rev-vdW-DF2 run on CHCHCO* on Ir(100) finished: minimum adsorbate–surface C–Ir distance = 2.04 Å, length of the C–H bond in the adsorbed state = 1.10 Å, length of the longest C-C bond within the adsorbed species = 1.53 Å, length of the C–O bond in the adsorbed state = 1.22 Å